Simulation summary

Task: estimate the a learned potential, on a structure that the potential relaxed and DFT didn't result for BeF4Zn (#63).
Answer: V_MLIP (MLIP-relaxed geometry, not DFT-relaxed) 10.80 Å^3/atom, MLIP formation energy (MLIP-relaxed structure, no DFT relaxation) -3.076 eV per atom and energy relative to competing phases from a machine-learning potential, on a geometry optimized with the potential but not with DFT 35 meV/atom

Task: estimate the a learned potential, on a structure that the potential relaxed and DFT didn't result for LaO6Ta3 (#71).
Answer: V_MLIP (MLIP-relaxed geometry, not DFT-relaxed) 12.53 Å^3/atom, MLIP formation energy (MLIP-relaxed structure, no DFT relaxation) -2.904 eV per atom and energy relative to competing phases from a machine-learning potential, on a geometry optimized with the potential but not with DFT 113 meV/atom

Task: estimate the a learned potential, on a structure that the potential relaxed and DFT didn't result for Nb2Ti2W2Zn (#166).
Answer: V_MLIP (MLIP-relaxed geometry, not DFT-relaxed) 16.36 Å^3/atom, MLIP formation energy (MLIP-relaxed structure, no DFT relaxation) -0.002 eV per atom and energy relative to competing phases from a machine-learning potential, on a geometry optimized with the potential but not with DFT 98 meV/atom

Task: estimate the a learned potential, on a structure that the potential relaxed and DFT didn't result for B2CoSc (#63).
Answer: V_MLIP (MLIP-relaxed geometry, not DFT-relaxed) 10.03 Å^3/atom, MLIP formation energy (MLIP-relaxed structure, no DFT relaxation) -0.647 eV per atom and energy relative to competing phases from a machine-learning potential, on a geometry optimized with the potential but not with DFT 52 meV/atom

Q: What does a learned potential, on a structure that the potential relaxed and DFT didn't give for Ni9CdIn6Ga2 (P6/mmm)?
A: The V_MLIP (MLIP-relaxed geometry, not DFT-relaxed) is 16.38 Å^3/atom, the MLIP formation energy (MLIP-relaxed structure, no DFT relaxation) is -0.226 eV per atom and the energy relative to competing phases from a machine-learning potential, on a geometry optimized with the potential but not with DFT is 65 meV/atom.

Q: What does a learned potential, on a structure that the potential relaxed and DFT didn't give for Bi3F6Ta (#162)?
A: The V_MLIP (MLIP-relaxed geometry, not DFT-relaxed) is 21.93 Å^3/atom, the MLIP formation energy (MLIP-relaxed structure, no DFT relaxation) is -2.197 eV per atom and the energy relative to competing phases from a machine-learning potential, on a geometry optimized with the potential but not with DFT is 120 meV/atom.

Q: What does a learned potential, on a structure that the potential relaxed and DFT didn't give for CaPRb4 (#129)?
A: The V_MLIP (MLIP-relaxed geometry, not DFT-relaxed) is 57.00 Å^3/atom, the MLIP formation energy (MLIP-relaxed structure, no DFT relaxation) is -0.416 eV per atom and the energy relative to competing phases from a machine-learning potential, on a geometry optimized with the potential but not with DFT is 38 meV/atom.

Task: estimate the a learned potential, on a structure that the potential relaxed and DFT didn't result for CoPtSi (#62).
Answer: V_MLIP (MLIP-relaxed geometry, not DFT-relaxed) 12.31 Å^3/atom, MLIP formation energy (MLIP-relaxed structure, no DFT relaxation) -0.509 eV per atom and energy relative to competing phases from a machine-learning potential, on a geometry optimized with the potential but not with DFT 28 meV/atom

Task: estimate the a learned potential, on a structure that the potential relaxed and DFT didn't result for PdCuGe (P-62m).
Answer: V_MLIP (MLIP-relaxed geometry, not DFT-relaxed) 13.66 Å^3/atom, MLIP formation energy (MLIP-relaxed structure, no DFT relaxation) -0.292 eV per atom and energy relative to competing phases from a machine-learning potential, on a geometry optimized with the potential but not with DFT 43 meV/atom

Task: estimate the a learned potential, on a structure that the potential relaxed and DFT didn't result for Bi3W3O11 (Pn-3).
Answer: V_MLIP (MLIP-relaxed geometry, not DFT-relaxed) 12.20 Å^3/atom, MLIP formation energy (MLIP-relaxed structure, no DFT relaxation) -1.710 eV per atom and energy relative to competing phases from a machine-learning potential, on a geometry optimized with the potential but not with DFT 125 meV/atom

Task: estimate the a learned potential, on a structure that the potential relaxed and DFT didn't result for Al2Ni2Si (#63).
Answer: V_MLIP (MLIP-relaxed geometry, not DFT-relaxed) 13.05 Å^3/atom, MLIP formation energy (MLIP-relaxed structure, no DFT relaxation) -0.528 eV per atom and energy relative to competing phases from a machine-learning potential, on a geometry optimized with the potential but not with DFT 53 meV/atom

Q: What does a learned potential, on a structure that the potential relaxed and DFT didn't give for Ga2O10Pd7 (#44)?
A: The V_MLIP (MLIP-relaxed geometry, not DFT-relaxed) is 11.73 Å^3/atom, the MLIP formation energy (MLIP-relaxed structure, no DFT relaxation) is -0.988 eV per atom and the energy relative to competing phases from a machine-learning potential, on a geometry optimized with the potential but not with DFT is 45 meV/atom.

Task: estimate the a learned potential, on a structure that the potential relaxed and DFT didn't result for MgTc8Zr3 (#156).
Answer: V_MLIP (MLIP-relaxed geometry, not DFT-relaxed) 16.67 Å^3/atom, MLIP formation energy (MLIP-relaxed structure, no DFT relaxation) -0.203 eV per atom and energy relative to competing phases from a machine-learning potential, on a geometry optimized with the potential but not with DFT 38 meV/atom

Q: What does a learned potential, on a structure that the potential relaxed and DFT didn't give for NaPb2 (#164)?
A: The V_MLIP (MLIP-relaxed geometry, not DFT-relaxed) is 28.40 Å^3/atom, the MLIP formation energy (MLIP-relaxed structure, no DFT relaxation) is -0.147 eV per atom and the energy relative to competing phases from a machine-learning potential, on a geometry optimized with the potential but not with DFT is 14 meV/atom.

Q: What does a learned potential, on a structure that the potential relaxed and DFT didn't give for Gd2N2ORu (#44)?
A: The V_MLIP (MLIP-relaxed geometry, not DFT-relaxed) is 13.26 Å^3/atom, the MLIP formation energy (MLIP-relaxed structure, no DFT relaxation) is -1.713 eV per atom and the energy relative to competing phases from a machine-learning potential, on a geometry optimized with the potential but not with DFT is 145 meV/atom.

Q: What does a learned potential, on a structure that the potential relaxed and DFT didn't give for AgInSb4 (#22)?
A: The V_MLIP (MLIP-relaxed geometry, not DFT-relaxed) is 29.73 Å^3/atom, the MLIP formation energy (MLIP-relaxed structure, no DFT relaxation) is 0.033 eV per atom and the energy relative to competing phases from a machine-learning potential, on a geometry optimized with the potential but not with DFT is 97 meV/atom.